Computed values

Within r2SCAN+rVV10, TlAgZrTeSeS in P2$_{1}$/m, no. 11 is found to have an optical absorption per unit volume of a small spherical particle in water between 400 and 700 nm of 8.0 μm²/μm³ and an optical absorption per unit volume of a small spherical particle in water between 700 and 1350 nm of 0.97 μm²/μm³.

YCu$_{11}$Si in C2/m, no. 12 was studied in r2SCAN, where its optical absorption per unit volume of a small spherical particle in water between 400 and 700 nm equals 19 μm²/μm³ and its optical absorption per unit volume of a small spherical particle in water between 700 and 1350 nm equals 3.1 μm²/μm³.

Within r2SCAN, NiCu2Al3 in P4/mmm is found to have an optical absorption per unit volume of a small spherical particle in water between 400 and 700 nm of 13 μm²/μm³ and an optical absorption per unit volume of a small spherical particle in water between 700 and 1350 nm of 4.7 μm²/μm³.

Mn$_{3}$FeCo$_{4}$ in P4/mmm, no. 123 was studied in r2SCAN, where its optical absorption per unit volume of a small spherical particle in water between 400 and 700 nm equals 10 μm²/μm³ and its optical absorption per unit volume of a small spherical particle in water between 700 and 1350 nm equals 6.2 μm²/μm³.

SrAg4In2Al in R-3m was studied in r2SCAN, where its optical absorption per unit volume of a small spherical particle in water between 400 and 700 nm equals 15 μm²/μm³ and its optical absorption per unit volume of a small spherical particle in water between 700 and 1350 nm equals 3.7 μm²/μm³.

Within r2SCAN, Sr$_{2}$Pd$_{4}$Ga$_{3}$Bi in P$\bar{4}$m2, no. 115 is found to have an optical absorption per unit volume of a small spherical particle in water between 400 and 700 nm of 34 μm²/μm³ and an optical absorption per unit volume of a small spherical particle in water between 700 and 1350 nm of 3.7 μm²/μm³.

Within r2SCAN, Cu$_{4}$InP$_{10}$ in R3m, no. 160 is found to have an optical absorption per unit volume of a small spherical particle in water between 400 and 700 nm of 5.2 μm²/μm³ and an optical absorption per unit volume of a small spherical particle in water between 700 and 1350 nm of 2.5 μm²/μm³.

Rh$_{5}$IrGa$_{6}$ in Immm, no. 71 was studied in r2SCAN, where its optical absorption per unit volume of a small spherical particle in water between 400 and 700 nm equals 15 μm²/μm³ and its optical absorption per unit volume of a small spherical particle in water between 700 and 1350 nm equals 7.5 μm²/μm³.

Within r2SCAN, CaLaRh$_{2}$Al in Imm2, no. 44 is found to have an optical absorption per unit volume of a small spherical particle in water between 400 and 700 nm of 16 μm²/μm³ and an optical absorption per unit volume of a small spherical particle in water between 700 and 1350 nm of 5.9 μm²/μm³.

Within r2SCAN, Ca$_{2}$Pd$_{2}$Cu in Fdd2, no. 43 is found to have an optical absorption per unit volume of a small spherical particle in water between 400 and 700 nm of 25 μm²/μm³ and an optical absorption per unit volume of a small spherical particle in water between 700 and 1350 nm of 7.6 μm²/μm³.

CuAl in Pmmn, no. 59 was studied in r2SCAN, where its optical absorption per unit volume of a small spherical particle in water between 400 and 700 nm equals 8.3 μm²/μm³ and its optical absorption per unit volume of a small spherical particle in water between 700 and 1350 nm equals 3.0 μm²/μm³.

HfRh5As in P4/mmm was studied in r2SCAN, where its optical absorption per unit volume of a small spherical particle in water between 400 and 700 nm equals 11 μm²/μm³ and its optical absorption per unit volume of a small spherical particle in water between 700 and 1350 nm equals 5.2 μm²/μm³.